Simulation summary

Compound & Space group & Method & Result \\
\hline
Cu$_{2}$IrZr & I4/mmm & DFT (r2SCAN) & magnitude of the Cu quadrupole coupling constant 10.4 MHz; highest Cu NQR frequency 5.21 MHz \\
ReLiBr$_{6}$ & C2/m & r2SCAN+rVV10 & magnitude of the Re quadrupole coupling constant 304 MHz; highest Re NQR frequency 91.1 MHz \\
Y6Bi2SbSe3 & C2/m & r2SCAN+rVV10 & magnitude of the Sb quadrupole coupling constant 33.5 MHz; highest Sb NQR frequency 10.0 MHz \\
ScLaSb & I4/mmm & r2SCAN+rVV10 & magnitude of the Sc quadrupole coupling constant 9.08 MHz; highest Sc NQR frequency 1.92 MHz; zz component of the Sb electric-field-gradient tensor in its principal axis system 1.68 ×10²¹ V/m²; η$_{Q}$(Sb) 0.00; magnitude of the Sb quadrupole coupling constant 22.0 MHz; highest Sb NQR frequency 6.61 MHz \\